DFT results

| formula | space group | theory | result |
|---|---|---|---|
| PaSbH2 | R-3m | DFT-r2SCAN | centroid of the occupied Sb 5p PDOS (E_VBM = 0) -1.78 eV; number of 1s electrons per hydrogen atom in filled states 0.9; centroid of the occupied H 1s PDOS (E_VBM = 0) -4.65 eV |
| Ba2SiTe4 | Pnma | r2SCAN+rVV10 | centroid of the occupied Te 5p PDOS (E_VBM = 0) -1.93 eV |
| EuBaI4 | C2/c | r2SCAN+rVV10 | centroid of the occupied I 5p PDOS (E_VBM = 0) -3.62 eV |
| InICl2 | C2/m | r2SCAN+rVV10 | centroid of the occupied Cl 3p PDOS (E_VBM = 0) -2.23 eV |
| UCaBa2S6 | P2_1/c | r2SCAN+rVV10 | centroid of the occupied S 3p PDOS (E_VBM = 0) -1.44 eV |
| BiTlK2I6 | R3 | r2SCAN+rVV10 | centroid of the occupied Bi 6s PDOS (E_VBM = 0) -10.57 eV; number of 6p electrons per bismuth atom in filled states 2.3; number of 5p electrons per iodine atom in filled states 5.4; centroid of the occupied I 5p PDOS (E_VBM = 0) -1.61 eV |
| InTl4K3I8 | R-3m | r2SCAN+rVV10 | centroid of the occupied In 5s PDOS (E_VBM = 0) -3.02 eV; number of 5p electrons per indium atom in filled states 1.0; number of 5p electrons per iodine atom in filled states 5.4; centroid of the occupied I 5p PDOS (E_VBM = 0) -2.19 eV |
| CaTlCsCl6 | P312 | r2SCAN+rVV10 | centroid of the occupied Cl 3p PDOS (E_VBM = 0) -0.79 eV |
| TlZnInI4 | P21/m | r2SCAN+rVV10 | centroid of the occupied In 5s PDOS (E_VBM = 0) -2.64 eV; number of 5p electrons per indium atom in filled states 0.9; number of 5p electrons per iodine atom in filled states 5.4; centroid of the occupied I 5p PDOS (E_VBM = 0) -1.84 eV |
| AgLaSrTe3 | P2_1/m | r2SCAN+rVV10 | centroid of the occupied Te 5s PDOS (E_VBM = 0) -10.49 eV; number of 5p electrons per tellurium atom in filled states 4.9; centroid of the occupied Te 5p PDOS (E_VBM = 0) -1.97 eV |
| SrYAuSe2S | Cmcm | DFT-r2SCAN | centroid of the occupied S 3p PDOS (E_VBM = 0) -3.29 eV |
| Tl2HgGeCl6 | P-1 | r2SCAN+rVV10 | centroid of the occupied Ge 4s PDOS (E_VBM = 0) -6.14 eV; number of 4p electrons per germanium atom in filled states 1.5; number of 3p electrons per chlorine atom in filled states 5.5; centroid of the occupied Cl 3p PDOS (E_VBM = 0) -2.94 eV |
| CeK2Se3 | C2/m | r2SCAN+rVV10 | centroid of the occupied Se 4p PDOS (E_VBM = 0) -0.89 eV |
| Cr4AlCuTe8 | F-43m | r2SCAN+rVV10 | centroid of the occupied Te 5s PDOS (E_VBM = 0) -11.54 eV; number of 5p electrons per tellurium atom in filled states 4.5; centroid of the occupied Te 5p PDOS (E_VBM = 0) -3.13 eV |
| TlMnRhSe3 | Cmcm | DFT-r2SCAN | centroid of the occupied Rh 4d PDOS (E_VBM = 0) -2.47 eV; number of 4p electrons per selenium atom in filled states 4.5; centroid of the occupied Se 4p PDOS (E_VBM = 0) -3.24 eV |
| CeKTeBr2 | Cmcm | r2SCAN+rVV10 | centroid of the occupied Te 5s PDOS (E_VBM = 0) -10.48 eV; number of 5p electrons per tellurium atom in filled states 4.6; centroid of the occupied Te 5p PDOS (E_VBM = 0) -2.00 eV; number of 4p electrons per bromine atom in filled states 5.5; centroid of the occupied Br 4p PDOS (E_VBM = 0) -2.86 eV |
| SnNaKS2 | C2/m | r2SCAN+rVV10 | centroid of the occupied S 3p PDOS (E_VBM = 0) -1.77 eV |
| PbCsAsS4 | P2_1 | r2SCAN+rVV10 | centroid of the occupied As 4s PDOS (E_VBM = 0) -12.90 eV; number of 4p electrons per arsenic atom in filled states 2.7; number of 3p electrons per sulfur atom in filled states 4.7; centroid of the occupied S 3p PDOS (E_VBM = 0) -1.85 eV |
| BiCuPdS3 | P212121 | DFT-r2SCAN | centroid of the occupied Pd 4d PDOS (E_VBM = 0) -3.16 eV; number of 3p electrons per sulfur atom in filled states 4.6; centroid of the occupied S 3p PDOS (E_VBM = 0) -3.64 eV |
| PbCs6Cl8 | R-3 | r2SCAN+rVV10 | centroid of the occupied Cl 3p PDOS (E_VBM = 0) -1.12 eV |
| Sn2BaTl2Se4 | C2/m | r2SCAN+rVV10 | centroid of the occupied Sn 5s PDOS (E_VBM = 0) -6.85 eV; number of 5p electrons per tin atom in filled states 2.1; number of 4p electrons per selenium atom in filled states 4.7; centroid of the occupied Se 4p PDOS (E_VBM = 0) -2.75 eV |
| PaCs2I2Br4 | C2/m | r2SCAN+rVV10 | centroid of the occupied I 5p PDOS (E_VBM = 0) -2.69 eV; number of 4p electrons per bromine atom in filled states 5.4; centroid of the occupied Br 4p PDOS (E_VBM = 0) -3.38 eV |
| NpZnSr2S5 | Cmc2_1 | DFT-r2SCAN | centroid of the occupied S 3p PDOS (E_VBM = 0) -1.94 eV |
| UBa2Na3S6 | C2/m | r2SCAN+rVV10 | centroid of the occupied S 3p PDOS (E_VBM = 0) -1.67 eV |
| GaInCu2Te4 | I-4 | r2SCAN+rVV10 | centroid of the occupied Ga 4s PDOS (E_VBM = 0) -7.46 eV; number of 4p electrons per gallium atom in filled states 1.9; number of 5s electrons per tellurium atom in filled states 1.7; centroid of the occupied Te 5s PDOS (E_VBM = 0) -11.82 eV; number of 5p electrons per tellurium atom in filled states 4.4; centroid of the occupied Te 5p PDOS (E_VBM = 0) -3.34 eV |
| In2Hg3Se5S | R3 | r2SCAN+rVV10 | centroid of the occupied Se 4p PDOS (E_VBM = 0) -2.40 eV; number of 3p electrons per sulfur atom in filled states 4.9; centroid of the occupied S 3p PDOS (E_VBM = 0) -2.55 eV |
| ZnAl2Te2Se2 | C2 | r2SCAN+rVV10 | centroid of the occupied Te 5p PDOS (E_VBM = 0) -2.20 eV; number of 4p electrons per selenium atom in filled states 4.7; centroid of the occupied Se 4p PDOS (E_VBM = 0) -2.83 eV |
| GaBa3S4Cl | Pnma | r2SCAN+rVV10 | centroid of the occupied S 3p PDOS (E_VBM = 0) -1.32 eV; number of 3p electrons per chlorine atom in filled states 5.8; centroid of the occupied Cl 3p PDOS (E_VBM = 0) -3.04 eV |
| RbUH2Br8 | P-1 | r2SCAN+rVV10 | centroid of the occupied H 1s PDOS (E_VBM = 0) -5.21 eV; number of 4p electrons per bromine atom in filled states 5.2; centroid of the occupied Br 4p PDOS (E_VBM = 0) -1.75 eV |
| Mo4GaS8 | F-43m | DFT-r2SCAN | centroid of the occupied S 3p PDOS (E_VBM = 0) -3.73 eV |
| Ag3YTe3 | R-3 | r2SCAN+rVV10 | centroid of the occupied Te 5p PDOS (E_VBM = 0) -2.83 eV |
| ZrCuKS3 | Cmcm | DFT-r2SCAN | centroid of the occupied S 3p PDOS (E_VBM = 0) -3.30 eV |